one-shot HSE06 on r2SCAN+rVV10 orbitals and geometries gives a substrate-free Hf<sub>0.5</sub>Zr<sub>0.5</sub>O<sub>2</sub> film with a thickness of 8 cation layers, cut parallel to the (101) plane of the polar Pca21 crystal (P ∥ c, alternating Hf/Zr planes, 3 O_ads (peroxo) per face per 37 Å²) (remark: not checked against measurements; includes the effect of the field from its faces' net charge; the bare film is only metastable) an energy change from the bare film (per O added as a peroxide, taking up O2, negative if favorable) of 0.437 eV.
r2SCAN+rVV10 gives a free-standing (101) film of 6 cation layers cut from polar orthorhombic (Pmn21) HfO2 (indexed on a 3.4 × 5.1 × 3.8 Å cell, with 2 H2O taken up on each face per 26 Å² cell, faces named by its polarization as cut) (remark: this method missed its lab check; the film left that phase as it relaxed, and what it became depends on the search; rough, as the bare film leaves this phase) an energy change from the bare film (per H2O taken up, negative if favorable) of -1.547 eV.